Compound  System  Theory  Remark  E_seg relative to the middle of the film (negative means favorable) [eV per Ta]
unsupported ultrathin film of rutile-phase TiO2 (P42/mnm) consisting of 6 cation planes parallel to (110)  (2×1) surface supercell, unpassivated, 1 Ta_Ti + 1 N_O per 38 Å², dopants in the subsurface (second) cation layer  r²SCAN on r²SCAN+rVV10 geometries  the same calculation in r2SCAN+rVV10 missed its lab check  -0.113